First-principles data

* calcite-type BGaO$_{3}$ in No. 167, substitutional Cd on the B site, 1/8 substitution: DFT (r2SCAN) net spin moment of the cell 1 μB, largest spin moment on one atom 0.200 μB
* Al$_{2}$SSe, substitutional Cd on the Al site (next to 1 Al and 3 S) in a sheet, 12.5% Cd doping: DFT-PBE (remark: doubtful: the moment doesn't fit the electron count, so bands are partly filled on this k-mesh) net spin moment of the cell 0.875 μB, largest spin moment on one atom 0.071 μB
* BaFe2S4 in P63, Ni substituting for Fe, 1 in 8: DFT (LDA) net spin moment of the cell 2 μB, largest spin moment on one atom 2.526 μB
* HT-clinoenstatite MgO$_{3}$Si, substitutional Au on the Mg site (site 2 of 2), 1/8 substitution: LAK net spin moment of the cell 1 μB, largest spin moment on one atom 0.602 μB
* monoclinic Cd$_{5}$S$_{4}$Se in No. 8, substitutional As on the S site (site 1 of 4), 1/12 substitution: r2SCAN+rVV10 (remark: doubtful: the moment doesn't fit the electron count, so bands are partly filled on this k-mesh) net spin moment of the cell 0.556 μB, largest spin moment on one atom 0.121 μB
* rhombohedral CdMgO$_{6}$Sn$_{2}$ in No. 146, substitutional Al on the Sn site (site 2 of 2), 12.5% Al doping: DFT-PBE net spin moment of the cell 1 μB, largest spin moment on one atom 0.119 μB
* tetragonal HfO$_{6}$Sr$_{2}$Ti in No. 87, neutral vacancy on the Ti sublattice, supercell of 40 atoms: DFT-PBEsol (remark: doubtful) net spin moment of the cell 4 μB, largest spin moment on one atom 0.439 μB
* SnSiO4 in P2, V substituting for Sn (site 2 of 2), 1 in 6: DFT-PBEsol (remark: doubtful: the moment doesn't fit the electron count, so bands are partly filled on this k-mesh) net spin moment of the cell 0.888 μB, largest spin moment on one atom 0.631 μB
* Zn2SnSiO6 in P21/c, Ga substituting for Si, 1 in 4: revTPSS net spin moment of the cell 0.941 μB, largest spin moment on one atom 0.075 μB
* triclinic C$_{2}$Ge$_{7}$Mg$_{7}$N$_{12}$ in No. 2, intermediate defect pair: DFT-PBE net spin moment of the cell 0.000 μB, largest spin moment on one atom 0.000 μB
* GaAl2N3 in P3m1, Sn substituting for Al (site 2 of 2), 1 in 8: hybrid DFT (HSE06) (remark: doubtful) net spin moment of the cell 0.250 μB, largest spin moment on one atom 0.034 μB
* tetragonal KMgP in No. 129, substitutional Ba on the K site, 1/8 substitution: RPBE (remark: doubtful) net spin moment of the cell 0.019 μB, largest spin moment on one atom 0.001 μB
* Mg5Zn2O7 in C2/m, neutral H interstitial, 42-atom cell: revTPSS (remark: doubtful) net spin moment of the cell 0.323 μB, largest spin moment on one atom 0.034 μB
* siderite (FeCO3) in R-3c, N substituting for O, 16.7% N: DFT-PBEsol net spin moment of the cell 8.835 μB, largest spin moment on one atom 3.466 μB
* cristobalite-type AsBO$_{4}$, neutral vacancy on the B sublattice, supercell of 30 atoms: revPBE+D3(BJ) net spin moment of the cell 1 μB, largest spin moment on one atom 0.476 μB
* rutile MgF2 in P42/mnm, neutral H interstitial, 24-atom cell: DFT (LDA) net spin moment of the cell 1 μB, largest spin moment on one atom 0.227 μB